DFT results

[TPSS] orthorhombic Al2MgSe4 [Aem2, orthorhombic] (remark: doubtful: it includes the strain energy of another functional's geometry): E_form = -1.02 eV per atom
[r2SCAN] In3P2As [P-4m2], P-4m2 order with 44% unlike pairs: reciprocal of the direction-averaged inverse hole effective mass = 0.128 mₑ
[r2SCAN+rVV10] tetragonal Pd3Hf5 [P4/mmm, tetragonal] (remark: doubtful: it includes the strain energy of another functional's geometry): E_form = -0.55 eV per atom
[PBEsol] trigonal InY3Mg2 [P-3m1, trigonal]: cell volume per atom = 26.0 Å³/atom
[r2SCAN+rVV10] monoclinic C10H12N2 [P21/c, monoclinic], pressurized to 1.5 GPa: reciprocal of the direction-averaged inverse hole effective mass = 1.523 mₑ
[r2SCAN] tetragonal barium iron tantalate (Ba2FeTaO6) [P4/mmm, tetragonal], ε_biax = +1.6% in the (001) plane, all other strains zero (remark: not the ground state): electronic density of states near the Fermi level (within about 0.2 eV) = 0.139 states/eV per atom, near-EF spin polarization = -69.36 %, maximum spin magnetic moment on a single atom = 4.059 μ_B, strain energy = 7.787 meV/atom, average in-plane stress (σxx + σyy)/2 (tensile > 0) = 5.873 GPa
[PBEsol] tetragonal AuCuK2Cl6 [I4/mmm, tetragonal], (001) in-plane biaxial strain of +0.5%: cell volume per atom = 25.2 Å³/atom
[RPA@r2SCAN] rhombohedral SnKS2 [R-3m, rhombohedral]: E_form = -0.87 eV per atom
[PBE0] trigonal Mg2SiS4 [P-3m1, trigonal], -1% strain applied along the [11-20] axis: computed smallest direct gap = 4.115 eV
[PET-OMat-S (machine-learned potential)] tetragonal Zn2Cu9Fe [P4/mmm, tetragonal]: modulus of rigidity (Hill average) = 42.09 GPa, isotropic Young's modulus in the Voigt–Reuss–Hill (VRH) scheme = 114.1 GPa, c11 = 162.0 GPa, c12 = 111.5 GPa, c13 = 120.3 GPa, c33 = 154.1 GPa
[B3LYP] C2Br3N [P21/c], at 1.5 GPa: computed band-gap energy = 4.75 eV
[PBEsol] tetragonal Pd2Pt2Co [I4/mmm, tetragonal]: min. optical phonon freq. at Γ (imag. as negative) = 77.71 cm-1
[mTASK] WNb2S6 [P-6m2]: electronic density of states near the Fermi level (within about 0.2 eV) = 0.546 states/eV per atom
[r2SCAN] triclinic CdZnMg2O4 [P1, triclinic], ordered Cm structure: median photon energy hν for optical transitions = 9.217 eV, relative energy E_rel (reference: C2/m ordering) = 3.841 meV/atom
[r2SCAN+rVV10] hexagonal InCa2 [P-62m, hexagonal] (remark: doubtful: it includes the strain energy of another functional's geometry): E_form = -0.45 eV per atom
[r2SCAN] monoclinic aluminium niobate, +0.8% strain applied along the [010] axis (remark: doubtful): electron band mass = 1.34 mₑ